Computed values

Calculations on the (0 1 1) surface plane of La₃Pd₄Zn₄ [Immm] (LaZn termination above Pd) with r2SCAN yield a vacuum work function of 2.98 eV.
Calculations on the (130) surface of Sc4GeS2 [Cmcm] (ending in ScGe over 2 Sc) with r2SCAN yield a vacuum work function of 3.46 eV.
With r2SCAN, we obtain for the (100) surface of YMgNi4 [F-43m] (ending in 2 Ni over Y) a vacuum work function of 4.20 eV.
Calculations on the (011) surface of Rh6Zn5Si [Immm] (ending in Zn over Rh, Zn and Rh) with r2SCAN yield a vacuum work function of 4.26 eV.
Calculations on the (0 0 1) surface plane of SrNiSi₃ [I4mm] (Sr termination above Si) with r2SCAN yield a vacuum work function of 2.17 eV.
Calculations on the (112̄0) surface plane of SmMgPd [P6̄2m] (2 Mg termination above 3 Pd) with r2SCAN yield a vacuum work function of 3.36 eV.
With r2SCAN, we obtain for the (0 0 1) surface plane of SrSc₄O₆ [Cmcm] (O termination above Sc) a vacuum work function of 2.11 eV.
Calculations on the (0001) surface of Zr5AlSn3 [P63/mcm] (ending in Zr3Sn3 over Zr2Al) with r2SCAN yield a vacuum work function of 4.06 eV.
Calculations on the (0 0 1) surface plane of Ba₂YbCu₃O₇ [Pmmm] (Cu termination above 2 O) with r2SCAN yield a vacuum work function of 5.70 eV.
With r2SCAN, we obtain for the (1 3 1) surface plane of Mn₅B₆ [Cmmm] (B termination above Mn₂B₂) a vacuum work function of 4.82 eV.
With r2SCAN, we obtain for the (0 0 1) surface plane of Fe₅Ga [Cmmm] (a half-occupied layer of Fe termination above Fe₂Ga) a vacuum work function of 3.88 eV.
Calculations on the (1 0 3) surface plane of Ta₃PdCu [I4mm] (Ta termination above Ta, Ta and Pd) with r2SCAN yield a vacuum work function of 4.22 eV.
With r2SCAN, we obtain for the (1 1 1) surface plane of B2 PdCu [Pm3̄m] (a half-occupied layer of Pd termination above Cu) a vacuum work function of 4.66 eV.
With r2SCAN, we obtain for the (0 0 1) surface plane of Mg₄Pt₃Au [P4/mmm] (Mg termination above Pt, Mg, Pt, Mg and Pt) a vacuum work function of 3.48 eV.
With r2SCAN, we obtain for the (0 0 1) surface plane of Hf₂Nb₂C₃ [C2/m] (Nb termination above C) a vacuum work function of 3.58 eV.
Calculations on the (0 0 1) surface plane of GeAsTe₃ [P2₁/m] (a half-occupied layer of As termination above Te) with r2SCAN+rVV10 yield a vacuum work function of 4.95 eV.
Calculations on the (100) surface of Y2PdSi3 [Fmmm] (ending in half a plane of Y over PdSi3) with r2SCAN yield a vacuum work function of 2.64 eV.
With r2SCAN, we obtain for the (1 0 0) surface plane of LiRhGa₂ [Fm3̄m] (a half-occupied layer of Ga termination above LiRh) a vacuum work function of 3.58 eV.
With r2SCAN+rVV10, we obtain for the (111) surface of BaSr2O [Fd-3m] (ending in O over 3 Sr) a vacuum work function of 2.97 eV.
Calculations on the (2 1 1) surface plane of Cs [Im3̄m] (a half-occupied layer of Cs termination above Cs) with r2SCAN yield a vacuum work function of 1.98 eV. Experiment gives Cs (Im-3m) a work function of 2.1 eV (photoelectric).
Calculations on the (110) surface of HfZr2Si2 [P4/mbm] (ending in Si over Zr2Si2) with r2SCAN yield a vacuum work function of 4.52 eV.
Calculations on the (1 0 0) surface plane of TmCuAs₂ [P4/nmm] (TmCuAs₂ termination above TmCuAs₂) with r2SCAN yield a vacuum work function of 4.11 eV.
Calculations on the (001) surface of Sc6MgIn [P4/mmm] (ending in 2 Sc over ScMg) with r2SCAN yield a vacuum work function of 3.31 eV.
Calculations on the (001) surface of Sc2Mg2Ag [I4/mmm] (ending in Mg over Sc) with r2SCAN yield a vacuum work function of 3.24 eV.